Within r2SCAN, AuPd2CuSn2 (P3m1) (remark: doubtful: the cells may differ in a second way, such as a distortion that only some of them made, so their differences needn't come from the stated change) is found to have a shortest distance from Cu to its first shell of neighbours of 2.703 Å.
IrCu3 (C2/m) was studied in r2SCAN, where its shortest distance from Cu to its first shell of neighbours equals 2.561 Å and its longest distance from Cu to its first shell of neighbours equals 2.629 Å.
Within r2SCAN, NiAgCu6 (P2/m) is found to have a shortest distance from Cu to its first shell of neighbours of 2.457 Å and a longest distance from Cu to its first shell of neighbours of 2.677 Å.
Within PBEsol, FeCu2 (P21/m) (remark: not the ground state) is found to have a shortest distance from Cu to its first shell of neighbours of 2.495 Å and a longest distance from Cu to its first shell of neighbours of 2.557 Å.